First-principles data

the reaction RuF5(g) + 5/2 H2(g) → Ru(s) + 5 HF(g)
functional: ωB97M-V with measured sublimation enthalpies
remark: this method missed its lab check
ΔH_rxn(298 K): -5.84 eV